Q: What does r2SCAN give for Ti dissolved in TaN (P-62m, no. 189) (rich limits set by the pure elements or spontaneous vacancies, ignoring other compounds) (remark: not checked against measurements; may not be converged with the cell's size; this route is in doubt)?
A: The equilibrium activation energy of diffusion as an interstitial, from its most stable site (Ta-rich) is 11.03 eV and the equilibrium activation energy of diffusion as an interstitial, from its most stable site (N-rich) is 13.73 eV.

Task: estimate the r2SCAN result for Ag dissolved in TiSi (Pnma, no. 62) (rich limits set by the pure elements or spontaneous vacancies, ignoring other compounds) (remark: not checked against measurements).
Answer: equilibrium activation energy of diffusion as an interstitial, from its most stable site (Ti-rich) 6.01 eV and equilibrium activation energy of diffusion as an interstitial, from its most stable site (Si-rich) 4.99 eV

Q: What does PBEsol on r²SCAN geometries give for Be dissolved in VN (P-6m2, no. 187) (rich limits set by the pure elements or spontaneous vacancies, ignoring other compounds) (remark: not checked against measurements; a structure wasn't relaxed in its final electronic state)?
A: The equilibrium activation energy of diffusion as an interstitial, from its most stable site (V-rich) is 5.11 eV and the equilibrium activation energy of diffusion as an interstitial, from its most stable site (N-rich) is 6.23 eV.

Q: What does RPBE on r²SCAN geometries give for Pt dissolved in Ni3Si (Pm-3m, no. 221) (rich limits set by the pure elements or spontaneous vacancies, ignoring other compounds) (remark: not checked against measurements)?
A: The equilibrium activation energy of diffusion as an interstitial, from its most stable site (Ni-rich) is 4.21 eV and the equilibrium activation energy of diffusion as an interstitial, from its most stable site (Si-rich) is 4.78 eV.

Task: estimate the optB86b-vdW on r²SCAN geometries result for Na dissolved in Mo3Si (Pm-3n, no. 223) (rich limits set by the pure elements or spontaneous vacancies, ignoring other compounds) (remark: not checked against measurements).
Answer: equilibrium activation energy of diffusion as an interstitial, from its most stable site (Mo-rich) 6.53 eV and equilibrium activation energy of diffusion as an interstitial, from its most stable site (Si-rich) 6.94 eV

Task: estimate the r2SCAN result for Ir dissolved in TiSi2 (Cmcm, no. 63) (rich limits set by the pure elements or spontaneous vacancies, ignoring other compounds) (remark: not checked against measurements).
Answer: equilibrium activation energy of diffusion as an interstitial, from its most stable site (Ti-rich) 5.19 eV and equilibrium activation energy of diffusion as an interstitial, from its most stable site (Si-rich) 4.48 eV

Task: estimate the r2SCAN result for Li dissolved in Ta (P4_2/mnm, no. 136) (remark: this method missed its lab check).
Answer: equilibrium activation energy of diffusion as an interstitial, from its most stable site 2.18 eV

Task: estimate the optB86b-vdW on r²SCAN geometries result for Ga dissolved in WN (Pm-3m, no. 221) (rich limits set by the pure elements or spontaneous vacancies, ignoring other compounds) (remark: not checked against measurements).
Answer: equilibrium activation energy of diffusion as an interstitial, from its most stable site (W-rich) 5.24 eV and equilibrium activation energy of diffusion as an interstitial, from its most stable site (N-rich) 5.24 eV